| crystal | symmetry | case | theory | remark | result | experimental value |
|---|---|---|---|---|---|---|
| gaseous ZrCl3 | - | 10 Pa in 100 Pa of N2 | unimolecular rate theory on ωB97M(2)//PBE0-D3(BJ) | the same calculation in ωB97M-V missed its lab check on main-group rates; a ground state's spin is unsure | common logarithm of the upper bound to the total one-step unimolecular thermal decomposition rate in s⁻¹ at 100 °C -56.5; common logarithm of the upper bound to the total one-step unimolecular thermal decomposition rate in s⁻¹ at 200 °C -41.7; common logarithm of the upper bound to the total one-step unimolecular thermal decomposition rate in s⁻¹ at 300 °C -32.2; common logarithm of the upper bound to the total one-step unimolecular thermal decomposition rate in s⁻¹ at 400 °C -25.6 | - |
| bare W(110) | - | reaction Mo(CO)6 → Mo(CO)6* (between the inhibitors) at a full inhibitor layer of (dimethylamino)trimethylsilane (bound by SiMe3(NMe2) → SiC5H14N* + ½ H2; 2.0 per nm²), 1.48 nm² cell, gas at 10 Pa | transition-state theory on r²SCAN+rVV10 | not checked against measurements; from a constrained structure, not a true saddle; the inhibitors move aside, over an unknown barrier; the top may be a constrained point on the way into the layer; with estimated vibrations | log₁₀ of the net reaction rate per surface site (s⁻¹) at 150 °C, side reactions ignored 4.0; log₁₀ of the net reaction rate per surface site (s⁻¹) at 250 °C, side reactions ignored 3.2; log₁₀ of the net reaction rate per surface site (s⁻¹) at 350 °C, side reactions ignored 2.4 | - |
| gaseous W(OH)2 | - | name: dihydroxotungsten | ωB97M-V//ωB97X-D3(BJ) | not checked against measurements | anion VDE 1.42 eV | - |
| cubic zinc-blende GaN with 8.33% of the cations substituted by Sb | - | stress-free, one quasi-random Ga44Sb4N48 cell | DFT-r2SCAN | not checked against measurements | relative energy with respect to the wurtzite phase 18.0 meV per formula unit | - |
| α-Al2O3 | R-3c | C on Al's site, charge 0, spin 1/2, about C3 symmetry, nucleus: Al with 6 O at 1.83 to 2.12 Å, 3.17 Å from the atom with the most spin, mean of 3 alike | DD-PBE0 on HSE06 geometries | the isotropic part lacks core polarization | isotropic component of the aluminum-27 hyperfine interaction 12.6 MHz; ²⁷Al anisotropic hyperfine constant b (A∥ = a + 2b) 1.41 MHz | - |
| a-InGaZnO4 at a low density of 4.75 g/cm³ | - | O atom (bonded to 1 In, 1 Ga and 1 Zn; 3.70 Å from the defect) at an O vacancy (charge 0; the missing O was bonded to 3 In; nearest metals In at 1.8 Å, In at 1.9 Å, In at 2.3 Å, Ga at 3.2 Å and Zn at 3.6 Å) | DFT-r2SCAN | not checked against measurements; a learned potential made the glass; with the core hole its sign may differ | initial-state ΔBE(O 1s) vs. the O mean in the defect-free film 0.10 eV; initial-state ΔBE(O 1s) vs. the same atom without the defect 0.03 eV | - |
| CHCCHCH(C)O adsorbate on Mo(111) | - | - | r²SCAN+rVV10//rev-vdW-DF2 | the same calculation in rev-vdW-DF2 missed its lab check; some starts fell apart, so it may be short-lived | ΔEf (vs. CH4(g), H2O(g), H2(g)) 4.64 eV | - |
| O2 adspecies on the Si termination of Mo3Si(110) | - | - | r²SCAN+rVV10//rev-vdW-DF2 | the same calculation in rev-vdW-DF2 missed its lab check on binding energies | harmonic ΔG_ads at 200 °C, 10 Pa -1.14 eV; harmonic ΔG_ads at 300 °C, 10 Pa -0.90 eV; harmonic ΔG_ads at 400 °C, 10 Pa -0.66 eV | - |
| initially bare Ge(100), with buckled dimers (p(2×2)), after adsorbing 9.4 F per nm² | - | removal of one surface atom as GeF(g), 1.28 nm² cell | rev-vdW-DF2//r²SCAN+rVV10 | not checked against measurements; a rebuilt layer, which a real surface needn't reach; an upper bound | energy required for removal at the least strongly held site found, any ligands being taken from the surface 3.10 eV | - |
| Au1 Hf1 | #129 | - | DFT-r2SCAN | - | lattice parameter a 3.491 Å; lattice constant c 6.330 Å | a = 3.46 Å (TiCu type (B11)) |
| 4H-silicon carbide | - | Mn_Si, on the hexagonal site of Si, net spin 2 μB at charge +1 and 3 μB at charge 0 | DFT-r2SCAN | such energies were too low in their lab check | vertical transition energy for radiative electron capture, initial charge state +1 1.25 eV; vertical electron photoionization energy of the defect in charge state 0 1.96 eV; vertical transition energy for radiative hole capture, initial charge state 0 0.65 eV; vertical absorption energy for exciting a valence band electron to the defect at charge +1 1.35 eV | - |
| amorphous SiO2 surface with an OH density of 4.1 nm⁻² | - | reaction O-[C3H9Si]* + HfCl4 → O-HfCl3* + [C3H9Si]Cl at a full inhibitor layer of (dimethylamino)trimethylsilane (bound by SiMe3(NMe2) + H* → SiC3H9* + C2H7N; 2.8 per nm²), 1.45 nm² cell | HSE06-D3(BJ)//r²SCAN+rVV10 | not checked against measurements; one patch of a glass that a learned potential made; the slab has a lower form | transition-state energy relative to the separated reactants 0.83 eV; Ea from the adsorbed state 1.49 eV; ΔE, separated reactants → adsorbed products -0.95 eV; overall reaction energy, separated reactants to separated products -0.23 eV | - |
| gas-phase reaction WCl5 + SiH3NHSiH3 → W(N(SiH3)2)Cl4 + HCl | - | second reactant: a molecular model of an imide bridge; surface modeled: silicon nitride | transition-state theory with Eckart tunneling on PW6B95-D3(BJ)//ωB97X-D3(BJ) (ωB97X-V for some structures) | not checked against measurements; strong spin-orbit coupling is left out | log10 of the high-pressure-limit rate constant (cm³ molecule⁻¹ s⁻¹) at 100 °C -19.2; log10 of the high-pressure-limit rate constant (cm³ molecule⁻¹ s⁻¹) at 200 °C -18.4; log10 of the high-pressure-limit rate constant (cm³ molecule⁻¹ s⁻¹) at 300 °C -17.9; log10 of the high-pressure-limit rate constant (cm³ molecule⁻¹ s⁻¹) at 400 °C -17.4 | - |
| Li adatom on a free-standing 1T-SnS2 monolayer containing a single top-layer S vacancy | - | - | HSE06+rVV10 on r²SCAN+rVV10 geometries | not checked against measurements | energy barrier for penetration through the sheet from above, measured from the landing site 1.47 eV; Ea for penetration of the sheet from below, from the landing site 2.13 eV | - |
| Sc dissolved interstitially in a-SiCN:H with 39% H | - | charge +1, mean over cells | r²SCAN+rVV10 on r²SCAN geometries | not checked against measurements; the glass is a bond-switching model; an electronic state is unsure | barrier to diffuse 10 Å from its lowest-energy site 4.03 eV | - |
| bare Cu(111) | - | reaction HfCl4 → HfCl3* + Cl* at a full inhibitor layer of hexanethiol (bound by HexSH → C6H13S* + ½ H2; 6.1 per nm²), 1.48 nm² cell, gas at 10 Pa | transition-state theory on r²SCAN+rVV10 | not checked against measurements; a product has no bond to the surface, and might desorb; an inhibitor lifts off the surface, over an unknown barrier; from a constrained structure, not a true saddle; includes a rearrangement of the surface; the inhibitors move aside, over an unknown barrier; the top may be a constrained point on the way into the layer; with estimated vibrations | log10(k_−1/s⁻¹) for the reverse step at 250 °C 3.7 | - |
| gas-phase dissociation SeH(NMe2)⁺ → SeH⁺ + NMe2 | - | - | ωB97M-V//ωB97X-D3(BJ) | not checked against measurements | D(0 K) 4.04 eV | - |
| amorphous In-Ga-Zn oxide (In:Ga:Zn = 1:1:4) | - | O atom (neighbours Ga at 1.85 Å (which has 4 O), Ga at 1.88 Å (3 O), Zn at 2.01 Å (5 O); 2.78 Å from the defect) at an O vacancy (charge 0; the missing O was bonded to 1 In, 1 Ga and 1 Zn; nearest metals Ga at 1.4 Å, In at 1.8 Å, Zn at 2.5 Å, In at 3.5 Å and In at 3.5 Å), 1 eV broadening, energy scale calibrated to ZnO's measured peak | r²SCAN with a full core hole | such values missed their lab check; a learned potential made the glass | E_onset (O K-edge, σ = 0.25 Mb) 531.94 eV; center of gravity of the O K-edge absorption from 528 to 548 eV 538.71 eV; photon energy of the 1st of 3 absorption maxima at the oxygen K edge 535.4 eV; energy of the 2nd of 3 maxima in the oxygen K-edge X-ray absorption spectrum 537.1 eV; E_peak (O K-edge absorption, peak 3 of 3) 545.6 eV | - |
| gas-phase dissociation MoO2Cl(NEt2)⁺ → MoO2Cl + NEt2⁺ (rearranged) | - | - | ωB97M-V//ωB97X-D3(BJ) | not checked against measurements; the ion is at best metastable | D(0 K) -0.16 eV | - |
| (010) YF3 surface | - | ligand transfer F* + Al(CH3)3 → CH3* + AlF(CH3)2, which hands CH3 to a top Y atom (originally bonded to 8 F), 1.66 nm² cell | transition-state theory on ωB97M-V//r²SCAN+rVV10 | r2SCAN+rVV10 missed its lab check on barriers; a higher saddle may lie on the way; a lower path may exist; the products lie above the transition state; the saddle may be that of another motion | log10 of the pseudo-first-order rate constant in s⁻¹ per free site, from the gas at 1 Torr and 250 °C -0.4; log10 of the pseudo-first-order rate constant in s⁻¹ per free site, from the gas at 1 Torr and 350 °C -0.3; log10 of the rate coefficient in s⁻¹ for crossing the activation barrier from the adsorbed state, 150 °C -0.9; log10 of the rate coefficient in s⁻¹ for crossing the activation barrier from the adsorbed state, 250 °C 1.8; log10 of the rate coefficient in s⁻¹ for crossing the activation barrier from the adsorbed state, 350 °C 3.6 | - |
| interstitial La atom in amorphous hydrogenated silicon nitride, a-SiN:H, containing 20 at.% H | - | charge +1, mean over cells | DFT-r2SCAN | the glass is a bond-switching model | QTAIM charge of La at the transition state of migration 1.96 e; total spin moment at the transition state (TS) of the hop 0 μ_B; closest-atom distance from La in the transition-state configuration for migration 2.23 Å; elastic strain energy of the glass network at the migration transition state 7.39 eV | - |
| NH3* → NH2* + H* on Si-terminated HfSi(210) (b < c < a) | - | - | harmonic transition-state theory on RPBE//rev-vdW-DF2 | - | 200 °C forward rate constant, log10(k/s⁻¹) 0.7; 300 °C forward rate constant, log10(k/s⁻¹) 2.7; 400 °C forward rate constant, log10(k/s⁻¹) 4.1; 300 °C reverse rate constant per site at unit coverages, log10(k/s⁻¹) 7.2; log10 of the fraction of gas-phase collisions with the surface that lead to reaction at 300 °C -5.4 | - |
| cubic SrTiO3 | Pm-3m | interstitial Si, with the pure elements as reservoirs | DFT-HSE06 | a lower state may be missing; not checked against measurements | midgap formation energy -2.11 eV; lowest-formation-energy charge state at midgap 4 e; defect formation energy at the valence band maximum (q = +4) -8.77 eV | - |
| gas-phase dissociation Nb(NMe2)5 → Nb(NMe2)4 + NMe2 | - | - | ωB97M-V//ωB97X-D3(BJ) | not checked against measurements | bond dissociation energy (BDE) at 0 K 2.07 eV | - |
| gas-phase reaction Ru3(CO)12 → 3 Ru(CO)4 | - | - | ωB97M-V//PBE0-D3(BJ) | not checked against measurements | enthalpy of dissociation at 298 K 371.0 kJ/mol | - |
| pristine Co(0001) | - | C atom (bonded to 3 H and C; one of 2 alike) of intact adsorbed acetylacetone (enol), coverage 1.19 per nm² | r²SCAN ΔSCF on r²SCAN+rVV10 geometries | its lab check passed, but had no case like this | Fermi-referenced C 1s XPS binding energy calibrated to a single measured peak 284.60 eV | - |
| oxygen interstitial in a TaN(001)/amorphous Al2O3/TaN(001) sandwich with 4.8 additional oxygen atoms per nm² | - | 8.8 Å from the electrode's outer plane at interface 2, in the amorphous Al2O3, 8.0×10¹³ per cm² | DFT-r2SCAN | one site in one model; includes a wider rearrangement of the stack; a lone defect's would differ; only one void was searched; not checked against measurements | E_form (EF = electrode Fermi level, μ referenced to molecular O2) -2.76 eV | - |
| monoclinic hafnium oxide | - | Be_Hf, net spin 1 μB at charge -1 and 0 μB at charge -2 | DD-r²SCAN | it has rearranged away from the named sites; one charge is never the lowest (negative U); the host also self-traps holes; from an extrapolated curve; such barriers missed their lab check, and real ones can be far lower | classical h⁺ capture barrier (CCD curve crossing, q_initial = -2) 0.01 eV; Marcus barrier height for hole trapping at the defect with charge -2 0.00 eV | - |
| one H substituting for O in amorphous In-Ga-Zn oxide (In:Ga:Zn = 1:2:1) | - | charge 0, with H bonded to Ga at 1.59 Å, Zn at 1.78 Å, and 2.15 Å from the nearest O | DFT-r2SCAN | a learned potential made the glass | QTAIM charge of H -0.50 e | - |
| HfZrO4 | P21 | C on Hf's site, an ordered alloy | DFT-HSE06 | a charge may not be stable; the carriers may be the host's own; the host's gap may be too narrow | transition level ε(4+/3+) measured from the VBM 0.69 eV; transition level ε(4+/3+) measured down from the CBM 5.06 eV; transition level ε(3+/2+) measured from the VBM 0.75 eV; transition level ε(3+/2+) measured down from the CBM 5.00 eV | - |
| a Si dangling bond (backed by three N) with Sb in place of the Si near the interface of SiO2 on Si3N4 | - | 6.8 Å into the amorphous Si3N4 from interface 1 | TASK | one site in one model; the defect moves or rebonds away from this site; the same calculation in HSE06 missed its lab check | (0/-2) charge transition level above the VBM of amorphous Si3N4 2.37 eV | - |
| CdI2-type hafnium disulfide | - | C_S | r²SCAN+rVV10 | - | shortest C–S bond length, q = +2 1.86 Å; C displacement from the ideal lattice site, charge state +2 2.14 Å; shortest C–S bond length, q = +1 1.80 Å; C displacement from the ideal lattice site, charge state +1 1.51 Å; shortest C–Hf bond length, q = -2 2.07 Å; C displacement from the ideal lattice site, charge state -2 0.50 Å | - |